DFT results

Calculations on the band of the Si-H stretch of SiH bonded to Cl and two Si (one mode per cell) at the reacting site before the step Cl* + H* → HCl(g) (with both atoms from the first of two neighbouring top atoms that aren't dimerised (SiH-Cl and SiH-H); each site atom also has an outer H) on otherwise H-terminated Si(001)-2×1 (2.4 nm² per periodic cell) with DFT (PBEsol) (remark: not checked against measurements; rough, from few k-points) yield an infrared intensity per cell, sum of the two in-plane polarizations of 290 km/mol.